ScFe2SiC(102) surface (Cmcm) by PET-MAD -> ΔE_ads of undissociated H2O (relaxed and computed with an ML potential) -0.91 eV
Ti5Al2C3 MAX phase(0001) surface by PET-MAD -> ΔE_ads of undissociated H2O (relaxed and computed with an ML potential) -0.96 eV